Compound; Space group; Case; Theory; Result
orthorhombic KZnGa2P3; Ama2; temperature: 300; HSE; "phonon thermal conductivity in the direction of highest conductivity at 300 K from HSE06 Boltzmann transport calculations 2.47 W/(m K); HSE06-BTE average κ_lat at 300 K with no isotope scattering 1.99 W/(m K); four-phonon contribution to the total scattering rate of heat-carrying phonons at 300 K (HSE06) 24 %; phonon mean free path at 50% cumulative lattice thermal conductivity at 300 K (BTE, HSE06) 6.5 nm; 300 K lattice thermal conductivity (LTC) along a from the Peierls–Boltzmann equation using HSE06 2.47 W/(m K); HSE06 phonon thermal conductivity in the b direction at 300 K from Boltzmann transport theory 1.69 W/(m K)"
hexagonal PbSnIr2O6; P63/m; temperature: 300; HSE; "phonon thermal conductivity in the direction of highest conductivity at 300 K from HSE06 Boltzmann transport calculations 15.23 W/(m K); HSE06-BTE average κ_lat at 300 K with no isotope scattering 11.31 W/(m K); four-phonon scattering rate normalized to the total rate for heat-carrying phonons at 300 K (BTE at the HSE06 level) 8.4 %; phonon mean free path at 50% cumulative lattice thermal conductivity at 300 K (BTE, HSE06) 22.9 nm; 300 K lattice thermal conductivity (LTC) along a from the Peierls–Boltzmann equation using HSE06 15.23 W/(m K); HSE06 phonon thermal conductivity in the b direction at 300 K from Boltzmann transport theory 15.23 W/(m K)"
rhombohedral InGa5N6; R3; -; HSE; phonon thermal conductivity in the direction of highest conductivity at 300 K from HSE06 Boltzmann transport calculations 89.02 W/(m K)
monoclinic CsCuPTeSe2; P21/c; -; HSE; phonon thermal conductivity in the direction of highest conductivity at 300 K from HSE06 Boltzmann transport calculations 0.58 W/(m K)